First-principles data

Calculations on a neutral vacancy on the Hf sublattice (V_{Hf}) in hafnium titanate (#12) (36-atom cell) with GGA-PBEsol yield a total spin magnetic moment of the cell of 4 μB and a maximum spin magnetic moment on a single atom of 0.928 μB.
Calculations on the (10-10) surface of Pd6GeSi2 (P-62m) (22.7 Å film) with GGA-PBEsol yield a surface formation energy of 1.69 J/m^2.
With PET-OMat-S (machine-learned potential), we obtain for Sn3Zr3N8 (#166) a c44 of 65.21 GPa, a maximum zone-centre phonon frequency ω_max of the modelled cell of 701.2 cm^-1, a Voigt-Reuss-Hill Poisson ratio ν_VRH of 0.280, a polycrystalline P-wave velocity of 6.685 km/s, a transverse elastic wave velocity in the polycrystal of 3.696 km/s and a θ_D from the mean sound velocity of 511.4 K.
With r2SCAN+D3(BJ)-ATM, we obtain for Zr2SO3 (#31) a calculated band gap of 1.44 eV.
Calculations on a (10-10) slab of zirconium nitride (about 8 Å thick, with Ta for the outermost Zr) with GGA-PBEsol yield a density of states within about 0.2 eV of the Fermi energy of 0.334 states/eV per atom.
With GGA-PBE, we obtain for Zn2Cs2B2As3PO16 (#1) (remark: doubtful: it includes the strain energy of another functional's geometry) a ΔH_mix relative to CsZnBP2O8 (P-1) and CsZnBAs2O8 (P-1) of 1.393 meV atom⁻¹.
With SevenNet-0 (machine-learned potential), we obtain for TaNb3N4 (Imm2) a volume per atom of 11.0 Å^3/atom.
Calculations on Si7Ge (#215) with GGA-PBE yield a Voigt–Reuss–Hill shear modulus of 61.00 GPa, a Young's modulus (Voigt–Reuss–Hill average) of 147.8 GPa, a ΔE_mix vs. Fd-3m Si and Fd-3m Ge of 7.438 meV atom⁻¹, a Voigt-Reuss-Hill Poisson ratio ν_VRH of 0.211, a Vickers hardness predicted by an empirical model of 9.212 GPa and a polycrystalline P-wave velocity of 7.874 km/s.
Calculations on Zn2Mg3O5(100) (#12) (8.7 Å film) with SevenNet-0 (machine-learned potential) yield a surface formation energy of 2.30 J/m^2.
With GGA-PBE, we obtain for europium digermanide(11-20) (#191) (8.8 Å film) a WF of 3.64 eV.
With r²SCAN, we obtain for ZrTi3N4 (Cmmm) a volume per atom of 10.3 Å^3/atom.
With GGA-PBEsol, we obtain for SnSi2GeO8 (P2) a bulk modulus of 253 GPa.
With PET-OMat-S (machine-learned potential), we obtain for Ag incorporated on the Pb sublattice (Ag_{Pb}) in SnPb (#166) (1 in 16) a substitutional energy of -0.04 eV.
Calculations on B20 AlPt(001) (9.8 Å film) with GGA-PBEsol yield a density of states within about 0.2 eV of the Fermi energy of 0.295 states/eV per atom.
With r²SCAN, we obtain for rock-salt zinc oxide (#225) a lattice parameter a of 4.268 angstrom, a density of 6.955 g/cc, a mean NN distance of 2.134 angstrom and a mean interatomic distance between zinc and its 6 nearest neighbouring atoms of 2.134 angstrom. In the lab, it shows a = 4.28 Å (NaCl type) and a density of 6.91 g/cm³ (rock salt).
Calculations on Li2HCl(11-20) (#166) (5.0 Å film) with PW91 yield an ionization potential (IP) of 5.10 eV.
Calculations on the (100) surface of InAl2P2As (Imm2) (4.0 Å film) with PBE0@PBE yield a calculated band gap of 3.44 eV.
With LDA, we obtain for a freestanding sheet of beta-gallium(II) sulfide (3 layers) an energy of cleavage of 0.17 J/m^2.
With HSE06, we obtain for a freestanding sheet of In2TeS (remark: doubtful: it includes the strain energy of another functional's geometry) an E_mix (reference: InTe and InS sheets of the same type) of 12.38 meV atom⁻¹.
Calculations on alpha-cristobalite-like carbon dioxide (#92) with r²SCAN yield a lattice parameter a of 4.027 angstrom and a lattice parameter c of 5.579 angstrom.
Calculations on Mg2PCl(11-20) (#156) (11.9 Å film) with RPBE (remark: doubtful: it includes the strain energy of another functional's geometry) yield a surface formation energy of 0.47 J/m^2.
Calculations on Zr2CsAs2 (#139) with GGA-PBEsol yield a lattice parameter a of 4.545 angstrom, a lattice parameter c of 15.03 angstrom, a density of 4.975 g/cc, a mean NN distance of 2.936 angstrom and a minimum atomic pair distance r_min of 2.676 angstrom.
Calculations on In2PSb (#115) with PET-MAD-S 1.6 (machine-learned potential) yield a volume per atom of 30.1 Å^3/atom.
With LDA, we obtain for TiZrN2(10-10) (#166) (5.4 Å film) a density of states within about 0.2 eV of the Fermi energy of 0.563 states/eV per atom.
With PBE+D3(BJ), we obtain for AlGa2As3(11-20) (#156) (10.2 Å film) an E_vac − E_CBM of 4.22 eV.
Calculations on normal spinel magnesium orthostannate (#227) with r2SCAN+D3(BJ)-ATM yield a Voigt–Reuss–Hill shear modulus of 73.01 GPa, a Young's modulus (Voigt–Reuss–Hill average) of 190.3 GPa, a c11 of 216.8 GPa, a c12 of 133.5 GPa, a c44 of 106.3 GPa and a Voigt-Reuss-Hill Poisson ratio ν_VRH of 0.303.
With r²SCAN, we obtain for germanium(001) (4.3 Å film, hydrogen-capped) an E_vac − E_CBM of 2.99 eV.
Calculations on CuCo6 (#166) with EAM (force field) yield a Voigt–Reuss–Hill shear modulus of 60.80 GPa, a Young's modulus (Voigt–Reuss–Hill average) of 162.5 GPa, a c11 of 275.7 GPa, a c12 of 123.8 GPa, a c13 of 98.60 GPa and a c33 of 293.8 GPa.
With GGA-PBE, we obtain for a neutral vacancy on the Al sublattice (V_{Al}) (site 2 of 6) in Al6PAs3Sb2 (#8) (36-atom cell, from the pure elements) a ΔE_f of 3.47 eV.
With GGA-PBE, we obtain for C substituting for N in H4NF (P63mc) (1 in 6) a calculated energy separation between the highest filled and lowest empty states of 1.861 eV.
With GGA-PBEsol, we obtain for NiPdSi2 (#31) a formation energy of -0.55 eV atom⁻¹.
Calculations on pyrite iridium oxide with r²SCAN yield a lattice parameter a of 4.881 angstrom, a density of 12.81 g/cc, a mean NN distance of 1.997 angstrom and a minimum atomic pair distance r_min of 1.997 angstrom. Measurements on IrO2 (tetragonal, P42/mnm) find a density of 11.7 g/cm³ (298 K).